polar orthorhombic (Pca21) Hf0.5Zr0.5O2 with Dy on 6.25% of the cation sites and compensating vacancies on 1.56% of the O sites, stress-free, one quasi-random Hf15Zr15Dy2O63 cell; HSE06 hybrid DFT (remark: not checked against measurements); lattice constant a: 5.271 Å; lattice constant b: 5.063 Å; lattice constant c: 5.102 Å